Computed values

PBE predicts that a sheet of Al2SeS has a lowest zone-centre optic mode frequency (negative when imaginary) of 72.27 1/cm. PBEsol gives Mg2SO (No. 123) a lowest zone-centre optic mode frequency (negative when imaginary) of -197.1 1/cm and an average high-frequency dielectric constant of 4.574. PET-MAD-S 1.6+D3(BJ) (machine-learned potential) predicts that tetragonal LaOBiS2 (+1.5% uniaxial deformation along [110], cell otherwise fixed) has a lowest zone-centre optic mode frequency (negative when imaginary) of -56.98 1/cm. PBEsol gives orthorhombic lanthanum scandate (No. 62) (+3% axial strain in the [100] direction) a lowest zone-centre optic mode frequency (negative when imaginary) of 88.39 1/cm. SevenNet-l3i5 (machine-learned potential) predicts that yttrium niobate (No. 115) has a lowest zone-centre optic mode frequency (negative when imaginary) of -204.0 1/cm. PBE+D3 predicts that wurtzite cadmium selenide (+1.5% axial strain in the [0001] direction) has a lowest zone-centre optic mode frequency (negative when imaginary) of 27.08 1/cm. SevenNet-l3i5 (machine-learned potential) predicts that Ti2RuBiO6 (No. 146) has a lowest zone-centre optic mode frequency (negative when imaginary) of 57.70 1/cm. PBEsol gives manganese selenide (No. 194) ((10-10) biaxial strain, ε = +1%) a lowest zone-centre optic mode frequency (negative when imaginary) of 92.09 1/cm. SevenNet-l3i5 (machine-learned potential) predicts that Zn2Mg5Se7 (No. 71) has a lowest zone-centre optic mode frequency (negative when imaginary) of -66.56 1/cm. PBE predicts that CaAl2Si2-type Mg2BaAs2 (No. 164) has a lowest zone-centre optic mode frequency (negative when imaginary) of 85.89 1/cm, an average high-frequency dielectric constant of 9.310 and a direction-averaged n(0) of 3.051. PBE gives AlRu2Mo (No. 225) a lowest zone-centre optic mode frequency (negative when imaginary) of 139.7 1/cm. PBE predicts that L10 NiZn (P4/mmm) (+0.5% uniaxial strain along [110]) has a lowest zone-centre optic mode frequency (negative when imaginary) of 206.4 1/cm.